Ta2Ru4CoNi (P4/mmm), -3% uniaxial strain along [001], other dimensions held; hybrid DFT (HSE06); density of states within about 0.2 eV of the Fermi level 0.594 states/eV per atom
Y4Hf3Zr3O18 (Cm), at 2.5 GPa; DFT (PBEsol); mean electron mass 0.89 electron masses